Calculated properties

Formula  Space group  Case  Method  Remark  Result
wurtzite AlN  -  complex formed by a germanium-for-aluminum substitution and an yttrium-for-aluminum substitution, charge +1, atom: Y with 5 N at 2.14 to 2.90 Å, part of the defect  PBEsol ΔSCF on r2SCAN geometries  such values missed their lab check, which had only other elements  Y 3d core-level binding energy shift relative to substitutional Y on the Al site in charge state 0 0.56 eV
Hf1 O4 Zr1  Pc, #7  complex formed by a scandium-for-hafnium substitution and an yttrium-for-zirconium substitution, polar orthorhombic phase, Hf and Zr in alternate (001) planes, charge 0, atom: Y with 7 O at 2.19 to 2.36 Å, part of the defect  r2SCAN ΔSCF  such values missed their lab check, which had only other elements  Y 3d core-level binding energy shift relative to substitutional Y on the Hf site in charge state -1 0.33 eV; Y 3d initial-state CLS vs. Y_Hf (q = -1) 0.32 eV; Y 3d XPS shift due to final-state effects (referenced to yttrium substituting for hafnium in the -1 charge state) 0.01 eV
Ca1 F2  Fm-3m, #225  complex formed by an yttrium-for-calcium substitution and a vacancy on the calcium sublattice, charge -1, atom: Y with 8 F at 2.18 to 2.32 Å, part of the defect  r2SCAN ΔSCF  such values missed their lab check, which had only other elements  Y 3d core-level binding energy shift relative to substitutional Y on the Ca site in charge state +1 -1.09 eV; Y 3d initial-state CLS vs. Y_Ca (q = +1) -1.09 eV; Y 3d XPS shift due to final-state effects (referenced to yttrium substituting for calcium in the +1 charge state) 0.00 eV